| Crystal | Case | Theory | Average distance between the defect O atom and 2 neighboring Si atoms [Å] | Average distance between the defect B atom and 4 neighboring Si atoms [Å] |
|---|---|---|---|---|
| 4H-CSi | B(C)–O(C) center, 4H polytype, charge state 0, point group Cs | HSE06 at r2SCAN's lattice | 1.811 | 1.919 |